First-principles data

| Crystal | Space group | Case | Theory | Remark | M_tot per cell [μB] | Maximum atom-resolved spin moment [μB] |
|---|---|---|---|---|---|---|
| magnesium aluminum oxide spinel | Fd3̄m, cubic | Al-site Ge, on 1 of 16 sublattice sites | DFT-PBEsol | - | 0.934 | 0.253 |
| rhenium(III) iodide (ReI₃) | P2₁/m, monoclinic | Re-site Mn (7-fold site), on 1 of 6 sublattice sites | DFT (LDA) | - | 0.001 | 1.637 |
| Cu₂InAlSSe₃ | P1, triclinic | neutral Cu on the Al site, 40-atom host supercell | optPBE-vdW | doubtful | 0.239 | 0.029 |
| magnesium orthotitanate (Mg₂TiO₄) | Pbam, orthorhombic | Ti-site Bi, on 1 of 4 sublattice sites | r2SCAN+D3(BJ) | doubtful | 0.500 | 0.083 |
| gallium(II) sulfide (GaS) | R3̄m, rhombohedral | S-site Cr, doped with 7.14% chromium | DFT (LDA) | - | 4 | 3.805 |
| CsLaIn₂I₆ | R3, rhombohedral | In-site Cd (site 1 of 2), doped with 25% cadmium | optPBE-vdW | - | 1 | 0.287 |
| Ca₂MgAg₄Al₃ | P4̄m2, tetragonal | Ca-site Ti, doped with 25% titanium | DFT-r2SCAN | doubtful: the run may have ended in a false, metastable or unconverged electronic or spin state | 0.098 | 0.104 |
| Cs2K2HgAs2 | R-3m | neutral Hg-on-As antisite, 28-atom cell | vdW-DF-cx | doubtful | 0.000 | 0.000 |
| Pb₃SnS₄ | Amm2, orthorhombic | neutral Sn on the S site (next to 3 Pb and 2 Sn), 24-atom host supercell | DFT (LDA) | - | 0.015 | 0.003 |
| H₂MnAsO₅ | C2/c, monoclinic | neutral missing O atom (next to 1 As and 1 Mn), 36-atom host supercell | r2SCAN+rVV10 | not the ground state | 16 | 3.453 |
| trigonal selenium | P3₁21, trigonal | Mo substitutional, doped with 5.56% molybdenum | DFT-HSE06 | - | 2 | 1.796 |
| Mg₃Cd₂ZnSe₆ | P3m1, trigonal | Se-site As (next to 1 Mg and 3 Zn), on 1 of 24 sublattice sites | DFT-PBEsol | doubtful: the cell isn't fully relaxed | 0.777 | 0.234 |